Computed values

When Co$_{2}$PtPd$_{3}$Ni$_{6}$ (space group Pmm2) is calculated with MACE-MPA-0 (machine-learned potential), the bulk modulus K is 196 GPa.

When SnSi$_{3}$ (space group P3m1) (under uniaxial strain of +3.6% in the [1$\bar{1}$00] direction) is calculated with DFT-LDA, the calculated band gap E$_{g}$ is 0.00 eV.

We ran HSE06@PBE on Ga2InP3 (space group P3m1) (-0.75% biaxial strain in the (0001) plane) and found that its calculated lowest direct band-gap energy E$_{dir}$ is 1.810 eV.

When LuCu$_{2}$InO$_{4}$ (space group P$\bar{3}$m1) is calculated with MACE-MPA-0 (machine-learned potential), the lowest ω$_{opt}$(Γ) (< 0 if imaginary) is 33.17 cm-1.

We ran GGA-PBEsol on Pb$_{3}$HgSe$_{4}$ (space group R3m) and found that its directionally averaged hole effective mass (harmonic mean) is 0.498 m₀.

We ran rev-vdW-DF2 on WMoSe$_{2}$Te$_{2}$ (space group P3m1) and found that its lattice constant a is 3.418 Å, its cell length c is 13.60 Å, its volumetric mass density is 8.364 g/cm^3 and its average nearest-neighbour interatomic distance is 2.613 Å.

When PtPdTe$_{4}$ (space group P2$_{1}$/c) is calculated with AM05 (remark: doubtful: it includes the strain energy of another functional's geometry), the ΔH$_{f}$ is -0.26 eV atom⁻¹.

We ran GGA-PBE on Ta2W2Se7Te (space group P1) (remark: doubtful: it includes the strain energy of another functional's geometry) and found that its ΔH$_{f}$ is -0.59 eV atom⁻¹.

We ran WC on V3Al (space group Pm-3n) and found that its ΔH$_{f}$ is -0.13 eV atom⁻¹.

When CaCu$_{5}$ (space group P6/mmm) (fixed CaZn$_{5}$ cell) is calculated with RPBE, the density of states within about 0.2 eV of the Fermi energy is 0.425 states/eV per atom.

When Sc$_{12}$MnCoTe$_{4}$ (space group P$\bar{6}$2m) (under an applied pressure of 6 GPa) is calculated with GGA-PBEsol, the lattice constant a is 7.472 Å, the cell length c is 7.291 Å, the volumetric mass density is 5.481 g/cm^3, the average nearest-neighbour interatomic distance is 2.745 Å, the shortest center-to-vertex distance in the Co coordination polyhedron is 2.537 Å and the largest Co–ligand distance in the first coordination shell is 2.537 Å.

We ran GGA-PBE on Al$_{2}$PAs (space group P3m1) and found that its electron band mass is 0.33 m₀.

When beta-quartz GeO$_{2}$ is calculated with r²SCAN+D3(BJ), the calculated band gap E$_{g}$ is 3.95 eV. Experimentally, GeO2 (rutile, P42/mnm) has a band gap of 4.68 eV.

We ran SevenNet-0 (machine-learned potential) on CdI2-type FeBr$_{2}$ (remark: doubtful: it includes the strain energy of another functional's geometry) and found that its ΔH$_{f}$ is -0.55 eV atom⁻¹. Measurements on it find a formation enthalpy of -247.4 kJ/mol (298 K).

When BiAlSb$_{2}$Te$_{6}$ (space group R3m) is calculated with r²SCAN+rVV10, the density of states within about 0.2 eV of the Fermi energy is 0.029 states/eV per atom.

We ran PET-OMat-S (machine-learned potential) on TaNbW$_{2}$C$_{4}$ (space group P2/m) and found that its ΔH$_{f}$ is -0.17 eV atom⁻¹.